tetragonal TiRhIrIn (space group I-4m2), 193Ir Mössbauer spectroscopy; r²SCAN; QS(Ir): 1.26 mm/s; Vzz(Ir): 8.17 ×10²¹ V/m²; quadrupole asymmetry parameter for iridium: 0.00
LaCoIrGe2 (space group I-4m2), 193Ir Mössbauer spectrum; r²SCAN; QS(Ir): -0.25 mm/s; Vzz(Ir): -1.61 ×10²¹ V/m²; quadrupole asymmetry parameter for iridium: 0.03